Computed values

[PBEsol] Sc3As2Se [#71]: density of states within about 0.2 eV of the Fermi level = 0.306 states/eV per atom, shear modulus (Hill average) = 60.76 GPa, Young's modulus (Hill average) = 149.4 GPa, Poisson's ratio (Hill average) = 0.230, longitudinal speed of sound in a polycrystal = 5.829 km/s, transverse speed of sound in a polycrystal = 3.453 km/s
[r2SCAN] VMo [Imma], on the lattice of NbMo: density of states within about 0.2 eV of the Fermi level = 0.922 states/eV per atom, mean Fermi velocity = 3.883 10⁵ m/s, Drude plasma energy (mean over directions) = 5.407 eV, resistivity times mean free path, ρλ (mean over directions) = 8.610 10⁻¹⁶ Ω m²
[HSE06] LaGa6Si [#123] (remark: doubtful): density of states within about 0.2 eV of the Fermi level = 0.312 states/eV per atom
[TM] MoGaSb [#107]: density of states within about 0.2 eV of the Fermi level = 0.158 states/eV per atom, mean Fermi velocity = 3.403 10⁵ m/s
[HSEsol+SOC] MgCuGa [#189], at the lattice parameters of MgCuAl: density of states within about 0.2 eV of the Fermi level = 0.254 states/eV per atom
[HSE06] Ga2Se2Te [Immm], on the lattice of Sc2Se2Te: density of states within about 0.2 eV of the Fermi level = 0.237 states/eV per atom
[HSE06] BaSrPdAl [#160]: density of states within about 0.2 eV of the Fermi level = 0.809 states/eV per atom, mean Fermi velocity = 4.024 10⁵ m/s
[PBEsol] LaRhAsF [P4/nmm]: density of states within about 0.2 eV of the Fermi level = 0.431 states/eV per atom, shear modulus (Hill average) = 65.76 GPa, Young's modulus (Hill average) = 167.4 GPa, elastic constant C11 = 209.2 GPa, elastic constant C12 = 95.60 GPa, elastic constant C13 = 87.97 GPa
[r2SCAN] TiGa2Al3 [P-4m2]: density of states within about 0.2 eV of the Fermi level = 0.365 states/eV per atom
[WC] K2NbF4 [I4/mmm]: density of states within about 0.2 eV of the Fermi level = 0.740 states/eV per atom
[vdW-DF3-opt2] GaAl5 [#164]: density of states within about 0.2 eV of the Fermi level = 0.394 states/eV per atom
[HSE06] Y2MoNbSi2 [#115] (remark: doubtful: the cells may be in different spin or electronic states, so their differences needn't come from the stated change): density of states within about 0.2 eV of the Fermi level = 0.350 states/eV per atom
[r²SCAN+rVV10] Fe3Co4Ge [P4/mmm], at 4 GPa: density of states within about 0.2 eV of the Fermi level = 0.291 states/eV per atom, spin polarisation near the Fermi level = 4.60 %, largest spin moment on one atom = 3.135 μB
[r2SCAN] ordered TiSi0.5Ge0.5 [#65]: density of states within about 0.2 eV of the Fermi level = 0.533 states/eV per atom, mean Fermi velocity = 3.674 10⁵ m/s
[r2SCAN] Ga2At3 [#141], -1.5% equibiaxial strain in (110) (remark: doubtful): density of states within about 0.2 eV of the Fermi level = 0.145 states/eV per atom
[HSE06] YZrZn4 [#216]: density of states within about 0.2 eV of the Fermi level = 0.961 states/eV per atom
[r2SCAN] MgVRu2 [#123]: density of states within about 0.2 eV of the Fermi level = 0.633 states/eV per atom, mean Fermi velocity = 4.021 10⁵ m/s, Drude plasma energy (mean over directions) = 5.102 eV, Drude plasma energy (in the basal plane) = 5.703 eV, Drude plasma energy (along c) = 3.610 eV, resistivity times mean free path, ρλ (mean over directions) = 10.06 10⁻¹⁶ Ω m²
[PBEsol] Hf3TaC4 [#47]: density of states within about 0.2 eV of the Fermi level = 0.202 states/eV per atom, shear modulus (Hill average) = 210.9 GPa, Young's modulus (Hill average) = 505.3 GPa, Poisson's ratio (Hill average) = 0.198, longitudinal speed of sound in a polycrystal = 6.465 km/s, transverse speed of sound in a polycrystal = 3.967 km/s
[LDA] YTiB4 [#191], at the lattice parameters of YZrB4: density of states within about 0.2 eV of the Fermi level = 0.278 states/eV per atom
[r²SCAN+rVV10] Ni2In3 [P-3m1], +1% biaxial strain in the (11-20) plane: density of states within about 0.2 eV of the Fermi level = 0.309 states/eV per atom, energy relative to the unstrained cell = 2.078 meV/atom, mean in-plane stress, positive in tension = 1.927 GPa
[r²SCAN-L] Ti4ZrN4 [#87]: density of states within about 0.2 eV of the Fermi level = 0.494 states/eV per atom
[LDA] delafossite PdCoO2 [R-3m]: density of states within about 0.2 eV of the Fermi level = 0.197 states/eV per atom, mean Fermi velocity = 4.411 10⁵ m/s
[vdW-DF-cx] VRu2Zn [#123], -1.5% uniaxial deformation along [110]: density of states within about 0.2 eV of the Fermi level = 0.672 states/eV per atom, mean Fermi velocity = 3.587 10⁵ m/s, energy relative to the unstrained cell = 2.699 meV/atom, uniaxial stress, positive in tension = -4.162 GPa
[r²SCAN+rVV10] V3S5Se [#156]: density of states within about 0.2 eV of the Fermi level = 0.250 states/eV per atom, spin polarisation near the Fermi level = -69.90 %, largest spin moment on one atom = 1.012 μB